First-principles data

| Formula | Case | Functional | Remark | (0/2-) charge transition level below the CBM [eV] |
|---|---|---|---|---|
| interstitial O in a-InGaZnO4 at a reduced density of 4.75 g/cm³ | site hosting a peroxide anion at net defect charge 0, cation–O distances 1.91 Å (Ga) and 2.03 Å (Zn) for one atom, 1.89 Å (Ga) and 2.20 Å (Zn) for the other | HSE06 (relaxed in HSE06) | a learned potential made the glass; not checked against measurements, and a related check on crystals missed; the RPA puts such levels lower in energy; one site in one model | 1.02 |